DFT results

When hexagonal lanthanum silver aluminum germanide La₃AgAl₃Ge₂ (P6̄2m) is calculated with PET-MAD-S 1.6 (machine-learned potential), the volume is 23.3 Å^3/atom.
When orthorhombic Mg-Sc-Zn-Cu compound Mg₄Sc₄ZnCu (Cmmm) is calculated with PET-MAD-S 1.6 (machine-learned potential), the volume is 21.0 Å^3/atom.
We ran SevenNet-l3i5 (machine-learned potential) on ZnVGe (P4/nmm) and found that its volume is 15.2 Å^3/atom.
We ran PET-MAD-S 1.6 (machine-learned potential) on orthorhombic magnesium zirconium oxide Mg₂ZrO₄ (Pbam) and found that its volume is 11.4 Å^3/atom.